Simulation summary

According to r2SCAN meta-GGA, the (33$\bar{1}$) surface of ScBO$_3$ (C2/c) has a surface energy of 0.94 J/m2.

According to DFT-LDA, PbCd$_3$Hf$_4$N$_2$ (P$\bar{3}$m1) has a formation energy of -0.91 eV/atom.

According to r2SCAN meta-GGA, ScH2I (P21/c) has a magnetic moment of 0.00 μB/atom.

At the HSE06 hybrid DFT level, AlAuTe$_2$ (Ibam) shows a computed least direct gap of 1.43 eV.